| crystal | space group | functional | result |
|---|---|---|---|
| C$_{6}$H$_{5}$N$_{3}$ | P2$_{1}$/m | DFT-r2SCAN | density ρ 1.29 g cm⁻³; formation energy with respect to competing phases 298 meV/atom; cohesive energy 4.99 eV per atom |
| ordered PbZr$_{0.5}$Ti$_{0.5}$O$_{3}$ | P4mm | DFT-r2SCAN | density ρ 7.83 g cm⁻³; formation energy with respect to competing phases 19 meV/atom; cohesive energy 5.91 eV per atom |
| Th3AlC3 | P4/mmm | DFT-r2SCAN | density ρ 9.46 g cm⁻³; formation energy with respect to competing phases 6 meV/atom; cohesive energy 6.77 eV per atom; N(E$_{F}$) 0.30 per eV per atom |
| Y2ScN3 | P-3m1 | DFT-r2SCAN | density ρ 5.41 g cm⁻³; formation energy with respect to competing phases 51 meV/atom; cohesive energy 6.42 eV per atom |